DFT results

Mn4NCl5 in I-4 by r2SCAN+U+rVV10 → net magnetization 0.00 μB/atom
EuNbVB6 in P6mm by r2SCAN → net magnetization 0.00 μB/atom
Li3FeP2 in Pn-3m by PBE → maximum magnetic moment on an individual atom 2.94 μ_B, magnetization 0.00 T, magnetic energy difference ΔE = E_other − EFM (lowest-energy other order) -370 meV per magnetic atom
Ag2PdI6 in P-31m by r2SCAN+rVV10 → enthalpy of formation -0.18 eV atom⁻¹
CsPbBi in Cmc21 by r2SCAN → net magnetization 0.00 μB/atom
AcAlF6 in R-3m by r2SCAN+rVV10 → enthalpy of formation -4.27 eV atom⁻¹
Ba2(BO3)(NO3) in Pmmn, compare: mixture by LDA against the same mixture → ΔE_LDA vs. competing-phase mixture 35 meV per atom
RbCd(CO3)F in P-6c2, gap: HSE06, wavelength: 589, thickness: 500 by r2SCAN with independent particles and HSE06's gap, at long wavelengths → independent-particle refractive index in the long-wavelength limit 1.59, Δn(ω→0) in the IPA 0.109
KBa2CrTe5 in Cmcm by a learned potential, which relaxed it where DFT didn't → MLIP-relaxed volume 32.73 Å³/atom, ML-potential formation energy at its own relaxed geometry -1.215 eV atom⁻¹, energy above hull after MLIP-only relaxation 43 meV per atom
Au3TaS4 in P-43m by r2SCAN → enthalpy of formation -0.39 eV atom⁻¹
RbAsSeS in Cm by rev-vdW-DF2 → crystallographic density Dx 3.69 g/cm³
FeS in P63mc by r2SCAN → crystallographic density Dx 4.92 g/cm³, cohesion energy 4.28 eV atom⁻¹; vs measured: FeS (phase not stated): cohesive energy 792 kJ/mol, or 4.1 eV per atom (heats of formation); FeS (troilite, P-62c): density 4.83 g/cm³